Simulation summary

SCAN run on InGaO3 (No. 161) (remark: doubtful: it includes the strain energy of another functional's geometry) finished: energy of mixing from In2O3 and Ga2O3 in the R-3c structure = 23.96 meV/atom